* MoIr₅Pt₃ (R-3m): PBEsol net moment 0.00 μB per atom
* AgMg8Cd7Te16 (Pm): r²SCAN net moment 0.00 μB per atom